First-principles data

Task: estimate the DFT-PBE result for MgAg3 (space group Cmmm).
Answer: D(E) averaged from about 0.2 eV below to about 0.2 eV above EF 0.281 states/eV per atom and mean Fermi speed 11.15 10⁵ m/s

Task: estimate the DFT-PBE result for AgAl (space group #65) (under an applied pressure of 5 GPa).
Answer: D(E) averaged from about 0.2 eV below to about 0.2 eV above EF 0.267 states/eV per atom and mean Fermi speed 10.56 10⁵ m/s

Task: estimate the LAK result for DyFeCo4 (space group #187) (remark: doubtful).
Answer: D(E) averaged from about 0.2 eV below to about 0.2 eV above EF 1.359 states/eV per atom

Q: What does DFT-PBEsol give for Ti3NbN4 (space group I4/mmm) (+1% biaxial strain in the (110) plane)?
A: The D(E) averaged from about 0.2 eV below to about 0.2 eV above EF is 0.448 states/eV per atom.

Task: estimate the revPBE result for Ag3Cu3Sn2 (space group #25).
Answer: D(E) averaged from about 0.2 eV below to about 0.2 eV above EF 0.282 states/eV per atom

Q: What does DFT-PBEsol give for CsCl-type ZnAu?
A: The D(E) averaged from about 0.2 eV below to about 0.2 eV above EF is 0.233 states/eV per atom and the mean Fermi speed is 15.23 10⁵ m/s.

Q: What does WC give for NbW2CN2 (space group #8) (+1.5% biaxial strain parallel to (001), zero out-of-plane strain)?
A: The D(E) averaged from about 0.2 eV below to about 0.2 eV above EF is 0.312 states/eV per atom.

Task: estimate the DFT-PBE result for Ni4AuCuSn2 (space group Amm2) (-1% uniaxial strain along [100]).
Answer: D(E) averaged from about 0.2 eV below to about 0.2 eV above EF 0.574 states/eV per atom

Task: estimate the DFT-PBEsol result for W3Ta5 (space group #10).
Answer: D(E) averaged from about 0.2 eV below to about 0.2 eV above EF 0.782 states/eV per atom

Task: estimate the DFT-PBE result for Sc2RuFeO6 (space group #146).
Answer: D(E) averaged from about 0.2 eV below to about 0.2 eV above EF 0.486 states/eV per atom, spin polarization near the Fermi level 65.97 % and largest atomic spin magnetic moment 3.823 μ_B

Q: What does DFT-PBEsol give for Ir7Pt (space group #65)?
A: The D(E) averaged from about 0.2 eV below to about 0.2 eV above EF is 0.984 states/eV per atom.

Task: estimate the DFT (LDA) result for InGa3P2Sb2 (space group R3m).
Answer: D(E) averaged from about 0.2 eV below to about 0.2 eV above EF 0.035 states/eV per atom

Q: What does SCAN give for Zr2MoHfSi4 (space group Pm)?
A: The D(E) averaged from about 0.2 eV below to about 0.2 eV above EF is 0.452 states/eV per atom.

Task: estimate the DFT-PBE result for a sheet of PdNb2S6 (+1.2% biaxial strain in its plane).
Answer: D(E) averaged from about 0.2 eV below to about 0.2 eV above EF 0.158 states/eV per atom, E_strained − E_unstrained 2.651 meV per atom and average in-plane stress (tensile positive) 1.204 N/m

Task: estimate the DFT-PBEsol result for shandite Ni3Sn2S2.
Answer: D(E) averaged from about 0.2 eV below to about 0.2 eV above EF 0.507 states/eV per atom

Task: estimate the DFT (LDA) result for Si5C3Ge2 (space group #119).
Answer: D(E) averaged from about 0.2 eV below to about 0.2 eV above EF 0.182 states/eV per atom